InGaZnO4 (R3m) with Ce on 25% of the Ga sites (3.1×10²¹ cm⁻³), crystal with Ga and Zn in separate layers, periodic array of neutral dopants, at the undoped r2SCAN lattice, no spin-orbit coupling
functional: HSE06 on r2SCAN geometries
remark: not checked against measurements
conduction-band velocity normalised to the undoped value, after correction for supercell folding, at the energy to which one electron per dopant would fill the band: 0.99
retained spectral weight (unfolded conduction band, at the level for 1 electron/dopant): 75 %
site-projected CB weight on Ce (at the filling level for 1 electron/dopant): 8.1 %
CB weight on replaced host atom (undoped, at E_F for n = N_dopant): 4.3 %

Ge (germanium), interstitial Ni (Ni_i), growth conditions chosen to minimise the dopant's formation energy, Ni chemical potential -0.52 eV referenced to the element
functional: r2SCAN with HSE06 band edges
remark: an unsure finite-size correction; a lower state may be missing; the defect may not keep this charge in a larger cell; not checked against measurements
defect formation energy ΔH_D,q (q = +3, E_F = E_V): 2.98 eV
defect formation energy ΔH_D,q (q = +2, E_F = E_V): 2.23 eV
defect formation energy ΔH_D,q (q = +1, E_F = E_V): 2.09 eV